DFT results

Compound, System, Functional, Remark, Result
a shorted capacitor of tetragonal (P4mm) PbZr0.5Ti0.5O3 (001) between Ni-ended NiAl(001) electrodes, "17 cation planes thick, ending in (Zr,Ti)O2, ordered alloy, CsCl-type NiAl strained to fit the film, abrupt single-domain model, planes counted from the interface that the polarization points away from", r2SCAN+rVV10, not checked against measurements, average atoms-in-molecules (AIM) charge per cation in cation layer 13 2.46 e; average atoms-in-molecules (AIM) charge per cation in cation layer 14 1.40 e; average atoms-in-molecules (AIM) charge per cation in cation layer 15 2.46 e; average atoms-in-molecules (AIM) charge per cation in cation layer 16 1.39 e; average atoms-in-molecules (AIM) charge per cation in cation layer 17 2.15 e
a shorted capacitor of tetragonal (P4mm) BaTiO3 (001) between Pt(001) electrodes, "17 cation planes thick, ending in TiO2, fcc Pt strained to fit the film, abrupt single-domain model, with Hf in place of all the outermost cations at its top interface, polarized toward the top interface, reached by spontaneous reversal from the opposite polarity, planes counted from the interface that the polarization points away from", r2SCAN+rVV10, not checked against measurements, average atoms-in-molecules (AIM) charge per cation in cation layer 13 2.28 e; average atoms-in-molecules (AIM) charge per cation in cation layer 14 1.56 e; average atoms-in-molecules (AIM) charge per cation in cation layer 15 2.28 e; average atoms-in-molecules (AIM) charge per cation in cation layer 16 1.56 e; average atoms-in-molecules (AIM) charge per cation in cation layer 17 2.47 e
tetragonal P4mm PbTiO3(001) slab between two Co-terminated CoAl(001) contacts held at the same potential, "thickness 16 cation planes, TiO2 at the lower interface and PbO at the upper, CsCl-type CoAl electrodes at the film's in-plane lattice constant, abrupt interfaces, one domain, P↑ pointing at the top interface, planes counted from the bottom, the interface P points away from", r2SCAN+rVV10, not checked against measurements, average atoms-in-molecules (AIM) charge per cation in cation layer 13 2.30 e; average atoms-in-molecules (AIM) charge per cation in cation layer 14 1.43 e; average atoms-in-molecules (AIM) charge per cation in cation layer 15 2.26 e; average atoms-in-molecules (AIM) charge per cation in cation layer 16 1.01 e